{"compound": "SrNa5Cl7", "space_group": "Cmcm", "method": "r2SCAN meta-GGA", "a-axis electron effective mass [mₑ]": 0.42, "electron effective mass along c [mₑ]": 0.54, "b-axis electron effective mass [mₑ]": 0.55}
{"compound": "RbAcNb2O7", "space_group": "P4/mmm", "method": "r2SCAN meta-GGA", "electron effective mass in the ab plane [mₑ]": 0.38}
{"compound": "RbPbVO5", "space_group": "C2/c", "method": "r2SCAN meta-GGA", "electron effective mass along c [mₑ]": 0.54, "b-axis electron effective mass [mₑ]": 1.1, "effective electron mass along a* [mₑ]": 2.9}
{"compound": "C14H7NaO8", "space_group": "P-1", "method": "r2SCAN+rVV10", "electron effective mass at 25° from [1−11] [mₑ]": 2.7, "electron effective mass m_e* at 15° from c [mₑ]": 6.4, "electron effective mass at 15° from the normal to the ac plane [mₑ]": 6.5}